Calculated properties

[rSCAN] ThTeF2 (Pmmn): computed band gap = 1.61 eV
[HSE12s] Zn4P2BrCl (I-4): computed band gap = 2.94 eV
[vdW-DF-cx] GeSc2S4 (C2/m): computed band gap = 0.57 eV
[PBEsol] NiAl3 (Pmmm), -0.8% biaxial strain in the (001) plane: computed band gap = 0.00 eV; vs measured: unstrained NiAl3 (Pnma): band gap = 0 eV (metallic, no gap)
[HSE12s] NiZnAs (F-43m): computed band gap = 0.00 eV
[HSE06] MnAl2TiO6 (R3), +1% biaxial strain in the (0001) plane, other dimensions held (remark: not the ground state): computed band gap = 3.40 eV
[r2SCAN] Ti2MnRh2AuGa2 (P-4m2), on the lattice of Ti2MnRh2CuGa2: computed band gap = 0.00 eV
[LDA] TiNbS (P4/nmm): computed band gap = 0.00 eV